K2CoI3Br2 [P-4] | r2SCAN+U | formation enthalpy -1.1 eV atom⁻¹
hexagonal CuZr5P3 [#193] | r²SCAN | formation enthalpy -1.0 eV atom⁻¹
rhombohedral OsCrNi2O6 [#146] | r2SCAN+U | formation enthalpy -1.5 eV atom⁻¹
monoclinic Ac4Te5S [#11] | r2SCAN+rVV10 | formation enthalpy -2.0 eV atom⁻¹
monoclinic MnNa2H2O [#9] | HSE | formation enthalpy -0.8 eV atom⁻¹
orthorhombic Ni2Cd5O8 [#71] | r²SCAN | formation enthalpy -1.1 eV atom⁻¹
cubic Ir3La4 [#220] | GGA-PBE | formation enthalpy -0.7 eV atom⁻¹
tetragonal Pd2Tl5F13 [#139] | r²SCAN | formation enthalpy -1.8 eV atom⁻¹